Calculated properties

GGA-PBEsol predicts that Hf substituting for Ta in TaVRh6 [P4/mmm] (1 in 4) has a density of states within about 0.4 eV of the Fermi level of 0.660 states/eV per atom.